DFT results

- InSbNi2O6 in R3, rhombohedral, -3% (0001) biaxial strain, out-of-plane dimension fixed: PBEsol mean NN distance 1.974 angstrom, shortest In–neighbor distance in the first coordination shell 2.075 angstrom, distance from indium to the furthest atom in its first coordination sphere 2.232 angstrom